First-principles data

Lu2BiOF7 [Cm, No. 8] / HSE06 / magnetic moment: 0.0 Bohr magnetons per atom
MnCu2Zn [P4/mmm] / r2SCAN / magnetic moment: 0.0 Bohr magnetons per atom
K2BaCu3As3 [P-62m] / r²SCAN+rVV10 / magnetic moment: 0.0 Bohr magnetons per atom
K2BaCr2O8 [R-3m, No. 166] / r2SCAN / magnetic moment: 0.0 Bohr magnetons per atom
AuSnF6 [P-1] / r2SCAN / magnetic moment: 0.0 Bohr magnetons per atom
SmThAs2S2 [P4mm] / PBE (remark: 4f moments left out) / magnetic moment: 0.0 Bohr magnetons per atom
ScHCl2 [P6_3/mmc, No. 194] / r2SCAN / magnetic moment: 0.0 Bohr magnetons per atom
YAu2Cd [Fm-3m, No. 225] / r2SCAN / magnetic moment: 0.0 Bohr magnetons per atom
Cu3W2Cl9 [P1, No. 1] / r²SCAN+rVV10 / magnetic moment: 0.0 Bohr magnetons per atom
KBa2Ga5Si [P-6m2, No. 187] / r2SCAN / magnetic moment: 0.0 Bohr magnetons per atom
Li3Be2Al2F13 [P312, No. 149] / r2SCAN / magnetic moment: 0.0 Bohr magnetons per atom
Th3Ge2Se2 [I213] / r2SCAN / magnetic moment: 0.0 Bohr magnetons per atom